Computed values

With WC, we obtain for a Bi_Cu center in 3R-CuAlO2 (1/13 substitution) a net magnetic moment of the simulation cell (spin only) of 1.999 μB and a highest spin moment of any atom of 0.491 μB.